{"compound": "Sc5Al3", "space_group": "I4/mmm", "system": "(100) surface, 10.9 Å film", "method": "rMS-RPBEl", "workfunction [eV]": 3.31}
{"compound": "monoclinic FePtNi", "space_group": "#5", "system": "(100) slab, 8.5 Å film", "method": "vdW-DF-cx", "workfunction [eV]": 5.02}
{"compound": "La2Rh3Zn", "space_group": "P63/mmc", "system": "(10-10) surface, 9.6 Å film", "method": "DFT-HSE06", "workfunction [eV]": 2.80}
{"compound": "Pt", "space_group": "Fm-3m", "system": "(111) surface, 9.0 Å film", "method": "TM", "workfunction [eV]": 5.70, "measured": "work function 5.7 eV (single crystal, (111) face, photoemission)"}
{"compound": "monoclinic Mg2Zn3Al2", "space_group": "#12", "system": "(110) slab, 11.1 Å film", "method": "PBEsol+D3(BJ)", "workfunction [eV]": 3.68}
{"compound": "La3RhAg2In3", "space_group": "P-62m", "system": "(10-10) surface, 13.0 Å film", "method": "DFT-r2SCAN", "workfunction [eV]": 2.67}
{"compound": "rhombohedral Ba2MgAu6Al", "space_group": "#166", "system": "(10-10) slab, 7.9 Å film", "method": "DFT-PBEsol", "workfunction [eV]": 3.80}
{"compound": "tetragonal Co2NiCu2", "space_group": "#107", "system": "(110) slab, 5.2 Å film", "method": "HISS", "remark": "doubtful: the run may have ended in a false, metastable or unconverged electronic or spin state", "workfunction [eV]": 4.28}
{"compound": "tetragonal SrPt2GaGe", "space_group": "#129", "system": "(100) slab, 8.6 Å film", "method": "r2SCAN+D3(BJ)", "workfunction [eV]": 3.62}
{"compound": "MgIr2", "space_group": "P63/mmc", "system": "(10-10) surface, 4.5 Å film", "method": "DFT-PBEsol", "workfunction [eV]": 4.30}
{"compound": "tetragonal HfIr5Al4", "space_group": "#123", "system": "(110) slab, 6.3 Å film", "method": "DFT-HSE06", "workfunction [eV]": 4.87}
{"compound": "monoclinic Mg2Ga2Al3", "space_group": "#12", "system": "(100) slab, 4.7 Å film", "method": "DFT-PBEsol", "workfunction [eV]": 4.09}
{"compound": "orthorhombic YNiGe2", "space_group": "#63", "system": "(100) slab, 6.1 Å film", "method": "r2SCAN+rVV10", "workfunction [eV]": 4.30}
{"compound": "monoclinic Y3Cu4Si2", "space_group": "#12", "system": "(110) slab, 7.6 Å film", "method": "DFT-r2SCAN", "workfunction [eV]": 3.92}
{"compound": "CaNiO3", "space_group": "I4/mcm", "system": "(100) surface, 10.1 Å film", "method": "vdW-DF2", "remark": "doubtful", "workfunction [eV]": 6.22}
{"compound": "tetragonal SrNiSi3", "space_group": "#107", "system": "(100) slab, 12.4 Å film", "method": "DFT-r2SCAN", "workfunction [eV]": 3.69}
{"compound": "Pd4Ni", "system": "(001) film, about 9 Å thick ({100} on the underlying cubic axes)", "method": "SCAN+rVV10", "workfunction [eV]": 5.22}
{"compound": "tetragonal SrRhAuGa2", "space_group": "#129", "system": "(110) slab, 8.7 Å film", "method": "DFT-r2SCAN", "workfunction [eV]": 3.73}
{"compound": "tetragonal Ir8Ni", "space_group": "#139", "system": "(110) slab, 11.4 Å film", "method": "DFT-r2SCAN", "workfunction [eV]": 5.62}
{"compound": "MoPtPd", "system": "(110) film, about 11 Å thick (on the ordered crystal's own axes), with Ni for the outermost Pd", "method": "DFT-HSE06", "workfunction [eV]": 5.10}
{"compound": "orthorhombic Sc3Se2S", "space_group": "#71", "system": "(100) slab, 9.4 Å film", "method": "DFT-HSE06", "workfunction [eV]": 2.94}
{"compound": "orthorhombic Ag2NiGaF8", "space_group": "#65", "system": "(010) slab, 7.4 Å film", "method": "r2SCAN+rVV10", "workfunction [eV]": 7.46}
{"compound": "VTlF2", "system": "(11-20)-oriented film, about 10 Å thick (on the ordered crystal's own axes)", "method": "DFT-PBEsol", "workfunction [eV]": 3.22}
{"compound": "tetragonal TaPd", "space_group": "#123", "system": "(101) slab, 11.5 Å film", "method": "DFT-PBEsol", "workfunction [eV]": 4.83}